Crystal, Symmetry, Theory, Plasma frequency ωp of the free electrons [eV]
Pd₃GaAl₅, P3m1, "r2SCAN, from the optical spectrum", 8.11